DFT results

compound	symmetry	system	functional	remark	result
Na4UO5	I4/m	neutral O vacancy (5-fold site), 40-atom cell	PBEsol+SOC	doubtful: the moment doesn't fit the electron count, so bands are partly filled on this k-mesh	total spin moment ms of the cell 1.642 μ_B; largest single-site spin moment (m_max) 0.812 μ_B; magnitude of the largest atomic orbital magnetic moment 0.740 μ_B
YClBr2	C2/m	-	HSE12s	-	calculated energy gap 5.14 eV